DFT results

## non-crystalline InGaZnO<sub>4</sub>, In atom (with a share of the trapped electrons; neighbours O at 2.06, 2.31, 2.31 and 2.38 Å; nearest metal Zn at 2.86 Å; 1.63 Å from the defect) at an O vacancy (charge 0; the missing O was bonded to 3 In and 1 Zn; nearest metals Zn at 1.6 Å, In at 1.6 Å, In at 2.3 Å, In at 2.5 Å and Ga at 3.6 Å)
DFT (r2SCAN) results
remark: not checked against measurements; a learned potential made the glass; with the core hole its sign may differ
initial-state In 1s core-level binding energy shift relative to the In average in the defect-free film: 0.68 eV
In 1s BE shift (initial state only, same atom, defective minus pristine): 0.41 eV